First-principles data

Calculations on Fe8In2Sn in C2/m, monoclinic with DFT (r2SCAN) yield a magnetization M of 1.91 μB/atom.
Calculations on Cu3Nb2O8 in P-1 with DFT (r2SCAN) yield a magnetization M of 0.00 μB/atom.
Calculations on BaBi2O4 in C2/m, monoclinic with DFT (r2SCAN) yield a magnetization M of 0.00 μB/atom.
Calculations on CaTa2N4 in Ama2, orthorhombic with r2SCANh yield a magnetization M of 0.00 μB/atom.